DFT results

the aqueous equilibrium [CrO2F3]⁻ + HF ⇌ [CrOF4(OH)]⁻ was studied in r²SCAN-D4/SMD//B3LYP-D4 with 12 explicit outer waters (remark: not checked against measurements, and ωB97M-V/SMD's mean absolute error on binding constants is 1.8 log units; a relaxation didn't converge; a species often fell apart among outer waters), where its common logarithm of the reaction equilibrium constant at 25 °C equals -20.3.